First-principles data

| Crystal | Case | Theory | Remark | Result |
|---|---|---|---|---|
| low-cristobalite SiO$_2$ (101) facet terminated by single silanols at 4.9/nm² | C atom (in C4H12NOSi; bonded to 3 H and C; one of 3 alike) of the adsorbed product of the step O-SiH2(NHtBu)* + OH → O-SiH(NHtBu)(OH)* + H (earlier: SiH2(NHtBu)2 binds at O-H and loses NHtBu as tBuNH2), adsorbate coverage of 0.61 per nm² | r2SCAN+rVV10 | the product may have lower forms | internuclear distance of the carbon-hydrogen bond 1.09 Å; bond length d(C-C) 1.53 Å; Δz above the uppermost heavy atom of the adsorbate-free surface 3.3 Å |
| pristine ($\bar{1}$11) facet of m-HfO$_2$ | C atom (in C9H21O3Ti; bonded to H, O and 2 C; one of 3 alike) of the adsorbed product of the step Ti(OiPr)4 → Ti(OiPr)3* + OiPr*, adsorbate coverage of 0.76 per nm² | r2SCAN+rVV10 | the product may have lower forms | internuclear distance of the carbon-hydrogen bond 1.09 Å; internuclear distance of the carbon-oxygen bond 1.45 Å; bond length d(C-C) 1.51 Å; Δz above the uppermost heavy atom of the adsorbate-free surface 2.1 Å |
| Si(100)-(2×1), with one OH and one H on each dimer, and every OH on the same side of the row | C atom (in a molecule with no bond to the surface; bonded to 3 H and N; one of 2 alike) of intact adsorbed 1,3-dimethylimidazol-2-ylidene, coverage 0.85 per nm² | r2SCAN+rVV10 | the surface is metastable, as it has a lower form; at best metastable, as a reacted form is lower | internuclear distance of the carbon-hydrogen bond 1.09 Å; internuclear distance of the carbon-nitrogen bond 1.45 Å; Δz above the uppermost heavy atom of the adsorbate-free surface 1.9 Å |
| Ru(0001)-(1×1)-H with H in all fcc hollows | C atom (in C16H40N4Ta, which has no bond to the surface; bonded to 3 H and C; one of 9 alike) of reacted Ta(NtBu)(NEt2)3 (turned into C16H40N4Ta (with H from the slab, with no bond to the surface)), adsorbate coverage of 0.63 per nm² | r2SCAN+rVV10 | other products may be lower | internuclear distance of the carbon-hydrogen bond 1.09 Å; bond length d(C-C) 1.51 Å; Δz above the uppermost heavy atom of the adsorbate-free surface 3.9 Å |